Bi2O5Te [P21] by r²SCAN+D3 => theoretical density 8.29 g cm⁻³, energy above the convex hull of competing phases 28 meV/atom [experimental value: Bi2O5Te (smirnite, Aem2): density 7.78 g/cm³ (specific gravity)]
Pd2Zr [P3112], spin-unpolarized by GGA-PBE => theoretical density 9.74 g cm⁻³, atomisation energy per atom 5.27 eV atom⁻¹, total density of states (TDOS) at E_F 0.55 per eV per atom
AgFeO2 [Pna21] by r²SCAN+U => highest magnetic moment on any atom 3.70 μB, saturation magnetic polarisation J_s 0.00 T, FM stabilisation energy against the most favourable competing order -274 meV per magnetic atom
Mn3BaO4 [Pmn21] by PBE+U => theoretical density 4.69 g cm⁻³
V2WMo6Zn [R-3m] by GGA-PBE => heat of formation 0.01 eV atom⁻¹
Al4Pt4Tm3 [Immm] by GGA-PBE => heat of formation -1.13 eV atom⁻¹
CsH4BO4 [C2] by r²SCAN+rVV10 => cell volume per atom 11.4 A^3/atom
Tl2SbCl5 [C2] by HSEsol => calculated band gap E_g 3.26 eV
Al4BiSe5 [P1] by r²SCAN+rVV10 => net spin moment 0.00 μB/atom
lithium hydroxychloride [Cmcm] by r²SCAN+rVV10 => cell volume per atom 11.4 A^3/atom
Zn2CuNa3As3 [P-62m] by r²SCAN+rVV10 => theoretical density 4.24 g cm⁻³, energy above the convex hull of competing phases 69 meV/atom, atomisation energy per atom 2.63 eV atom⁻¹, total density of states (TDOS) at E_F 0.32 per eV per atom
Sn4IrK [I4/mcm] by r²SCAN => theoretical density 6.69 g cm⁻³, atomisation energy per atom 3.73 eV atom⁻¹, total density of states (TDOS) at E_F 0.13 per eV per atom
LaThAl2 [Pmmn] by GGA-PBEsol => theoretical density 6.55 g cm⁻³, total density of states (TDOS) at E_F 1.01 per eV per atom
NbTaO5 [P-6m2] by GGA-PBE => theoretical density 3.97 g cm⁻³, energy above the convex hull of competing phases 74 meV/atom, atomisation energy per atom 7.07 eV atom⁻¹
TaCs2I7 [Fm-3m] by HSE => calculated minimum direct band gap 0.75 eV
C15 Co2Y, spin-unpolarized by r²SCAN => heat of formation 0.08 eV atom⁻¹
HoThSe2 [R-3m] by r²SCAN => G 42.3 GPa, Young's modulus E 110 GPa
Fe6Mn2O11 [P1] by r²SCAN+U => net spin moment 0.00 μB/atom
CoLiN [P21/c] by HSE => calculated minimum direct band gap 1.34 eV
FeLiRbTe2 [I-4m2], kelvin: 600 by PBEsol+DMFT at 600 K => magnetic-ion share of the DOS at whichever edge of that gap has the smaller share 71 %
CoPbBa2O6 [Fm-3m] by r²SCAN+U => cell volume per atom 13.7 A^3/atom
TiBe2Zn [R-3m] by GGA-PBEsol => cell volume per atom 11.5 A^3/atom
Zr2UB6 [P6/mmm] by GGA-PBE => heat of formation -0.87 eV atom⁻¹
BeIrFeV [F-43m] by r²SCAN => cell volume per atom 11.3 A^3/atom